compound  method  remark  result
film of L12 NbIr3(111) on aragonite-type NdBO3(011)  r²SCAN+rVV10  -  shortest distance across 2.18 Å; interface dipole 2.56 eV
Fm-3m SrO(100) on P-3m1 La2O3(01-11)  r²SCAN+rVV10  -  work of separation 0.88 J/m²; shortest distance across 2.37 Å; interface dipole -0.70 eV
Pna21 ZnSiN2(010) on Pnma Sr2Si(100)  r²SCAN+rVV10 with HSE06 band edges  -  valence offset (film less substrate) -2.06 eV; conduction offset (film less substrate) 2.03 eV
Pt3Sb on amorphous ZrO2  DFT-r2SCAN  a learned potential made the glass; this method failed a lab check: effective work function on HfO₂  effective work function 4.757 eV